HfNbGaC (P-3m1, no. 164); SevenNet-l3i5 (machine-learned potential); bulk modulus 157 GPa